Calculated properties

We ran PBEsol on HSE06 geometries on a defect pair of substitutional Hf on the Al site and substitutional Mg on the Al site in w-AlN (charge +1, spin 1/2, about Cs symmetry, nucleus: Al with 4 N at 1.89 to 1.90 Å, 2.85 Å from the atom with the most spin) and found that its ²⁷Al C_Q is 1.61 MHz and its Voronoi atomic spin population ρ is -0.003 electrons.